First-principles data

| formula | system | functional | remark | log10 kb (s⁻¹ per site, unit coverages) at 300 °C |
|---|---|---|---|---|
| scission of surface-bound CH3OH into surface-bound CH3 and OH on Mo(110) predosed with F to 10.7 atoms/nm² | cell cross-section 1.12 nm^2 | harmonic transition-state theory on r2SCAN+rVV10//rev-vdW-DF2 | the same calculation in rev-vdW-DF2 missed its lab check on clean surfaces' barriers; the layer has a lower arrangement that the search missed; counts from the reactant's rearranged layer; the top may be too high, as its layer is in a higher form than the reactant's | -7.6 |